Calculated properties

RuNi2Ti3 in P4/mmm was studied in r2SCAN, where its net moment equals 0.00 μB per atom.
Within r2SCAN+U, AcMo(PO4)2 in P-3 is found to have a net moment of 0.25 μB per atom.